Q: What does HSE06 give for Zn15Hf16RuO48 (P1)?
A: The net magnetic moment μ is 0.00 μB per atom.

Q: What does r2SCAN give for HfMoGa6 (Cmmm)?
A: The net magnetic moment μ is 0.00 μB per atom.

Task: estimate the r2SCAN+rVV10 result for NaBiO3 (P-31c).
Answer: net magnetic moment μ 0.00 μB per atom

Task: estimate the r2SCAN result for Cu2ZnHfTe4 (I-4).
Answer: net magnetic moment μ 0.00 μB per atom

Task: estimate the r2SCAN+rVV10 result for Ba3TaF11 (Cmcm).
Answer: net magnetic moment μ 0.00 μB per atom

Q: What does r2SCAN+D4 give for La5Au2Bi3Sb2 (I4/mmm)?
A: The net magnetic moment μ is 0.00 μB per atom.

Q: What does r2SCAN give for NaLiCaMo6Se8 (P1)?
A: The net magnetic moment μ is 0.00 μB per atom.

Task: estimate the r2SCAN+rVV10 result for silicon carbide (SiC) (Pm-3n).
Answer: net magnetic moment μ 0.00 μB per atom

Task: estimate the r2SCAN result for Re4OsC2 (P6_3/mmc).
Answer: net magnetic moment μ 0.00 μB per atom

Task: estimate the r2SCAN result for Ta2Ru3 (I4/mmm) (remark: the magnetic order is undecided).
Answer: net magnetic moment μ 0.10 μB per atom

Task: estimate the r2SCAN result for barium trititanate (BaTi3O7) (C2/m).
Answer: net magnetic moment μ 0.00 μB per atom

Q: What does r2SCAN+U give for Ni9Sc2O12 (C2/m) (remark: the magnetic order is undecided)?
A: The net magnetic moment μ is 0.26 μB per atom.

Task: estimate the r2SCAN result for Sc4GeSe2 (Cmcm) (remark: the magnetic order is undecided).
Answer: net magnetic moment μ 0.08 μB per atom

Q: What does r2SCAN+U give for Mn5Ti(PO4)6 (P1) (remark: the magnetic order is undecided)?
A: The net magnetic moment μ is 0.36 μB per atom.

Task: estimate the HSE06 result for Sr2SbAs3O12 (C2/m).
Answer: net magnetic moment μ 0.00 μB per atom

Task: estimate the r2SCANh result for Rb3La3Ta5ReO21 (P1).
Answer: net magnetic moment μ 0.00 μB per atom

Task: estimate the r2SCAN+D4 result for Pt3Bi4 (P-3m1).
Answer: net magnetic moment μ 0.00 μB per atom

Q: What does HSE06 give for bismuth(III) carbonate (Bi2(CO3)3) (R-3c)?
A: The net magnetic moment μ is 0.00 μB per atom.

Task: estimate the r2SCAN result for RbBa2Sr2Ca2H5S4 (C2/m).
Answer: net magnetic moment μ 0.00 μB per atom

Q: What does r2SCAN+rVV10 give for lead metaniobate (PbNb2O6) (C2/c)?
A: The net magnetic moment μ is 0.00 μB per atom.

Q: What does r2SCAN+rVV10 give for Cr2Ta2O11 (R-3m)?
A: The net magnetic moment μ is 0.00 μB per atom.

Task: estimate the r2SCAN result for ThSiSe (P2_1/m).
Answer: net magnetic moment μ 0.00 μB per atom

Q: What does PBEsol give for Ti2Nb2N5 (Cmcm)?
A: The net magnetic moment μ is 0.00 μB per atom.

Q: What does r2SCAN+rVV10 give for gold (Au) (R-3)?
A: The net magnetic moment μ is 0.00 μB per atom.

Q: What does r2SCAN give for PbZn2O4 (Cmmm)?
A: The net magnetic moment μ is 0.00 μB per atom.

Task: estimate the r2SCAN+rVV10 result for NbTcO6 (P-42_1m).
Answer: net magnetic moment μ 0.00 μB per atom

Task: estimate the r2SCANh result for Cu16B16PoS31 (P2).
Answer: net magnetic moment μ 0.00 μB per atom

Task: estimate the r2SCAN result for SrPd3O6 (Cmmm).
Answer: net magnetic moment μ 0.00 μB per atom

Task: estimate the r2SCAN+U result for Ba3ZnV4(PO4)8 (P1).
Answer: net magnetic moment μ 0.00 μB per atom

Task: estimate the r2SCAN+rVV10 result for Co3TeO8 (R-3m) (remark: the magnetic order is undecided).
Answer: net magnetic moment μ 0.00 μB per atom

Task: estimate the r2SCAN result for zirconium nickel tin (ZrNiSn) (Pnma).
Answer: net magnetic moment μ 0.17 μB per atom

Q: What does r2SCAN give for Ba3LaZr4Sb4 (P4/nmm) (remark: the magnetic order is undecided)?
A: The net magnetic moment μ is 0.05 μB per atom.